Simulation summary

1. Ag₈KRbSe₃Te₃ (Pmm2, orthorhombic): r²SCAN average DOS within approximately ±0.4 eV of the Fermi level 0.346 states/eV per atom
2. Br₃ClGa₂Ni₂S₄, free-standing 2D crystal: LDA average DOS within approximately ±0.4 eV of the Fermi level 0.427 states/eV per atom, largest on-site spin moment 0.000 Bohr magnetons